Calculated properties

## Zr₂Ti₅Ni₂Zn (P4/mbm)
r²SCAN results
theoretical band gap: 0.00 eV

## Sm₂TbYN₄ (P2/m)
HSE06 results
remark: 4f levels left out
theoretical band gap: 0.77 eV

## MoO2Br2 (Pmm2)
r²SCAN+rVV10 results
theoretical band gap: 1.03 eV

## La₄OS₄Cl₂ (Cmc2₁)
HSE06 results
theoretical band gap: 3.90 eV

## Bi₁₂TiO₂₀ (I23)
GW (G0W0@r²SCAN) results
theoretical band gap: 3.72 eV
measured: band gap = 3.1 eV (sillenite, single crystal)

## AgAlCl₅ (C2/c)
HSE06 results
theoretical band gap: 1.46 eV

## Ti₅Nb₅Sb₆ (Amm2)
r²SCAN results
theoretical band gap: 0.00 eV

## C₈H₄Cl₂CuN₂S₄ (C2/m)
HSE06 results
theoretical band gap: 0.90 eV